Simulation summary

compound  case  theory  remark  log10 of the rate constant of crossing the barrier in s⁻¹ (from the adsorbed state, 25 °C)  log10 of the rate constant of crossing the barrier in s⁻¹ (from the adsorbed state, 250 °C)  log10 of the rate constant of crossing the barrier in s⁻¹ (from the adsorbed state, 600 °C)
α-cristobalite SiO2(101) with 4.9 ≡Si-OH per nm² (one OH per surface Si bearing it)  etch step (*CH2)2(*O)SiF + HF(g) + H2O(g) → (*CH2)(*O)SiF2 + *CH3 + H2O(g) (HF breaking the Si-C back bond, with H2O as the proton's relay; CH2 in place of two of the site's O neighbours), cell area 1.63 nm²  transition-state theory on HSE06-D3(BJ)//r2SCAN+rVV10  r2SCAN+rVV10 missed its lab check on barriers  -25.5  -9.5  -0.9